DFT results

With r2SCAN with hybrid band edges, we obtain for 4H-SiC with an a-Si₀.₉B₀.₁O₀.₄₃N₁.₀₁ overlayer (remark: a learned potential made the glass; this method failed a lab check: barrier for electrons) a conduction band offset (insulator relative to the semiconductor) of 2.135 eV.
Calculations on Rh2Si on 6H-SiC(000-1) with r2SCAN with HSE06 band edges (remark: this method failed its lab check) yield a barrier height Φ_Bn of 1.03 eV and a barrier height Φ_Bp of 1.88 eV.
Calculations on a tetragonal TaO₂(100) contact on tetragonal ThOTe(001) with r2SCAN+rVV10 with HSE06 band edges (remark: this method failed a lab check: a barrier's change between two metals on one substrate) yield a barrier height Φ_Bn of -0.09 eV and a barrier height Φ_Bp of 0.63 eV.
Calculations on Fm-3m Pd(111) on R-3m KNdS2(0001) with r2SCAN+rVV10 with HSE06 band edges (remark: this method failed a lab check: a barrier's change between two metals on one substrate; 4f levels left out) yield a barrier height Φ_Bn of 2.76 eV and a barrier height Φ_Bp of 0.31 eV.
Calculations on a tetragonal NbTe₄(100) contact on tetragonal SnO₂(110) with r2SCAN+rVV10 with HSE06 band edges (remark: this method failed a lab check: a barrier's change between two metals on one substrate) yield a barrier height Φ_Bn of -0.30 eV and a barrier height Φ_Bp of 3.16 eV.
Calculations on a film of Fe(110) on ZrO₂(110) (polar orthorhombic hafnia type) with r2SCAN+rVV10 with HSE06 band edges yield a barrier height Φ_Bn of 1.84 eV.
With r2SCAN+rVV10 with HSE06 band edges, we obtain for a film of Pt(001) on Zr-terminated orthorhombic perovskite-type CaZrO₃(010) a barrier height Φ_Bn of 3.00 eV.
With r2SCAN with HSE06 band edges, we obtain for VIr in contact with ZnO(0001) (remark: this method failed its lab check) a barrier height Φ_Bn of 0.23 eV and a barrier height Φ_Bp of 2.27 eV.
With r2SCAN with HSE06 band edges, we obtain for NbNi₃ in contact with O-terminated diamond(001) (remark: this method failed its lab check) a barrier height Φ_Bn of 3.00 eV and a barrier height Φ_Bp of 2.30 eV.
Calculations on P4/nmm TaMoN(001) on F-43m InSb(100) with r2SCAN+rVV10 with HSE06 band edges (remark: this method failed a lab check: a barrier's change between two metals on one substrate) yield a barrier height Φ_Bn of -0.03 eV and a barrier height Φ_Bp of 0.12 eV.
With r2SCAN with HSE06 band edges, we obtain for PdTe on ZnS(110) (remark: this method failed its lab check) a barrier height Φ_Bn of 2.03 eV and a barrier height Φ_Bp of 1.33 eV.
With r2SCAN with HSE06 band edges, we obtain for YSi in contact with Si(001), with segregated As (remark: this method failed its lab check) a barrier height Φ_Bn of 0.35 eV and a barrier height Φ_Bp of 0.77 eV.
Calculations on P41212 Ti5Si4(001) on Fm-3m CaO(100) with r2SCAN+rVV10 with HSE06 band edges (remark: this method failed a lab check: a barrier's change between two metals on one substrate) yield a barrier height Φ_Bn of 1.65 eV and a barrier height Φ_Bp of 3.66 eV.
Calculations on a film of Pt₃Sn(111) on HfO₂(210) (polar orthorhombic hafnia type) with r2SCAN+rVV10 with HSE06 band edges yield a barrier height Φ_Bn of 3.31 eV.
With r2SCAN with HSE06 band edges, we obtain for Sm in contact with ZnS(110) (remark: this method failed a lab check: a barrier's change between two contacts on one III–V crystal; this method failed a lab check: a barrier's change between two nitrides or other such compounds on Si or Ge; 4f levels left out) a barrier height Φ_Bn of 0.88 eV and a barrier height Φ_Bp of 2.47 eV.
Calculations on monolayer GaTe on a Rh(111) electrode with r2SCAN+rVV10 with HSE06 band edges (remark: this method failed a lab check: a barrier's change between two contacts, against spectra) yield a barrier height Φ_Bn of 0.881 eV and a barrier height Φ_Bp of 1.242 eV.